DFT results

crystal  case  functional  remark  transition-state level, with the zero of energy at the separated reactants [eV]  activation barrier from the adsorbed state [eV]  TS energy on the inhibited surface relative to that on the uninhibited surface, each at its best site [eV]
a-HfO2 with an OH site density of 6.7 sites/nm²  reaction O-H* + HfCp(NMe2)3 → O-Hf(C5H5)(NMe2)2* + HNMe2 (HfCp(NMe2)3 = (cyclopentadienyl)tris(dimethylamido)hafnium) at a full inhibitor layer of trimethoxy(phenyl)silane (bound by SiPh(OMe)3 + H* → SiC8H11O2* + CH4O; 2.5 per nm²), less one molecule per cell,, 1.19 nm² cell  rev-vdW-DF2//r2SCAN+rVV10  not checked against measurements; a surface atom is drawn up, over an unknown barrier; an unconfirmed saddle; one patch of a glass that a learned potential made; the reference layer relaxed to a lower form; the top may be a constrained point on the way into the layer  0.51  1.46  1.91